Computed values

Q: What does RPBE at r2SCAN's lattice give for the S<sub>Si</sub>–Sb<sub>Si</sub> center in Si (charge state +1, C_3v symmetry)?
A: The mean bond length d_S–Si from the defect S to its 3 nearest Si atoms (64-atom host supercell, 1×1×1 k-mesh) is 2.302 Å.

Task: estimate the PBEsol at r2SCAN's lattice result for S on C's site next to a vacancy of Si in 4H-SiC (space group P63mc) (4H polytype, charge -1, C1 but nearly Cs symmetry).
Answer: average distance between the defect S atom and 3 neighboring Si atoms 2.190 Å